Calculated properties

According to DFT-PBEsol, Li2RuSi [P4/nmm] has a volume of 12.9 Å³/atom.
At the DFT-PBEsol level, NaInGeTe4 [I-4] shows a calculated least direct gap of 1.13 eV.